Mg4Sn3GeAs8 [P1, #1]
functional: HSE06
computed minimum direct band gap: 1.399 eV

In6AlSb7 [R3m, #160], uniaxial [1-100] strain of +0.75%
functional: r2SCAN
average lateral strain: -0.193 %

AgPtCuAl5 [P4mm, #99]
functional: r2SCAN
R at 589 nm: 72.24 %
refractive index n (λ = 589 nm): 2.484
extinction coefficient κ (λ = 589 nm): 4.864
extinction coefficient κ (λ = 193 nm): 1.870

MgZnGe [P63/mmc, #194]
functional: HSE06
formation energy: -0.05 eV/atom